First-principles data

compound  symmetry  case  functional  γ$_{surf}$ [J m⁻²]
Nb2Ru3Al  P4/mmm  (110) surface, 8.7 Å film  r²SCAN  2.16
Ca4LaSe5  I4/mmm  (001) surface, 14.8 Å film  GGA-PBEsol  0.45
(111) Ca$_{8}$Rh surface  Fm-3m  slab thickness = 6.4 Å  r2SCAN+SOC  0.42
(11-20) HgMgTe$_{4}$Zn$_{2}$ surface  P3m1  slab thickness = 11.0 Å  r²SCAN  0.22